According to r2SCAN+U, rhombohedral tin vanadium oxide SnV₆O₁₂ (R3̄) has an electrons per atom (filled shells, Sn 5s) of 0.6, a band centre from the Fermi level (filled shells, Sn 5s) of -8.55 eV, an electrons per atom (filled shells, Sn 5p) of 0.8, a band centre from the Fermi level (filled shells, Sn 5p) of -6.21 eV, an electrons per atom (filled shells, V 3d) of 3.0 and a band centre from the Fermi level (filled shells, V 3d) of -2.97 eV.